Simulation summary

When a lone Sn adatom at a step of Ir(100) whose edge runs along a close-packed row is calculated with r2SCAN+rVV10 (remark: this method missed its lab check on barriers), the diffusion barrier for hops on the terrace above the step is 0.763 eV, the migration barrier along the step bottom, by hopping is 0.572 eV, the energy barrier for an adatom at the upper step edge to hop down to the lower terrace is 1.080 eV and the Ehrlich–Schwöbel barrier via hopping (saddle-point energy at the step minus that on the terrace) is 0.366 eV. We ran DFT (PBEsol) on a lone Au adatom on stepped Re(0001) at the B step (triangular microfacet) (remark: the same calculation in r2SCAN+rVV10 missed its lab check on barriers) and found that its diffusion barrier for hops on the terrace above the step is 0.195 eV, its migration barrier along the step bottom, by hopping is 0.541 eV, its energy barrier for an adatom at the upper step edge to hop down to the lower terrace is 0.141 eV and its Ehrlich–Schwöbel barrier via hopping (saddle-point energy at the step minus that on the terrace) is -0.060 eV. When a single Zn adatom at a type-A step edge (square microfacet) of Ru(0001) is calculated with DFT (PBEsol) (remark: the same calculation in r2SCAN+rVV10 missed its lab check on barriers), the diffusion barrier for hops on the terrace above the step is 0.096 eV, the migration barrier along the step bottom, by hopping is 0.484 eV, the energy barrier for an adatom at the upper step edge to hop down to the lower terrace is 0.204 eV and the Ehrlich–Schwöbel barrier via hopping (saddle-point energy at the step minus that on the terrace) is 0.221 eV. We ran r2SCAN+rVV10 on a single Cu adatom at a type-A step edge (square microfacet) of Zn(0001) (remark: this method missed its lab check on barriers; the adatom is metastable, as it's lower once it enters or rearranges the surface) and found that its diffusion barrier for hops on the terrace above the step is 0.078 eV, its migration barrier along the step bottom, by hopping is 0.375 eV, its energy barrier for an adatom at the upper step edge to hop down to the lower terrace is 0.003 eV, its Ehrlich–Schwöbel barrier via hopping (saddle-point energy at the step minus that on the terrace) is -0.040 eV, its step-descent barrier by exchange, from the upper step edge is 0.003 eV and its saddle-point energy for step descent by exchange relative to the terrace-diffusion saddle point is -0.040 eV. We ran RPBE on a single Ni adatom at an A step (with a square microfacet) of Au(111) (remark: the same calculation in r2SCAN+rVV10 missed its lab check on barriers) and found that its diffusion barrier for hops on the terrace above the step is 0.163 eV, its migration barrier along the step bottom, by hopping is 0.620 eV, its energy barrier for an adatom at the upper step edge to hop down to the lower terrace is 0.444 eV, its Ehrlich–Schwöbel barrier via hopping (saddle-point energy at the step minus that on the terrace) is 0.239 eV, its step-descent barrier by exchange, from the upper step edge is 0.035 eV and its saddle-point energy for step descent by exchange relative to the terrace-diffusion saddle point is -0.169 eV. We ran r2SCAN+rVV10 on a lone Mn adatom at a step of Ta(110) whose edge runs along a close-packed row (remark: this method missed its lab check on barriers; functionals disagree on its spin; the slab's magnetism may be an artefact) and found that its diffusion barrier for hops on the terrace above the step is 0.287 eV, its migration barrier along the step bottom, by hopping is 0.295 eV, its energy barrier for an adatom at the upper step edge to hop down to the lower terrace is 0.864 eV, its Ehrlich–Schwöbel barrier via hopping (saddle-point energy at the step minus that on the terrace) is 0.645 eV, its step-descent barrier by exchange, from the upper step edge is 0.821 eV and its saddle-point energy for step descent by exchange relative to the terrace-diffusion saddle point is 0.602 eV. When a single Pt adatom at a type-A step edge (square microfacet) of Ti(0001) is calculated with DFT (PBEsol) (remark: the same calculation in r2SCAN+rVV10 missed its lab check on barriers; a lower route may have been missed; the program warned about an electronic state), the diffusion barrier for hops on the terrace above the step is 0.302 eV and the step-descent barrier by exchange, from the upper step edge is 0.439 eV.